Calculated properties

Crystal; Space group; Case; Theory; Remark; Highest-frequency Γ mode without LO–TO splitting [cm-1]
Ti4ZnInO2; P-6m2; +2.4% biaxial strain in the (10-10) plane, other dimensions held; PET-OMAD-S (machine-learned potential); without LO-TO splitting; 487
Rh3PtGa2; P-3m1; -; PET-OMat-S (machine-learned potential); without LO-TO splitting; 213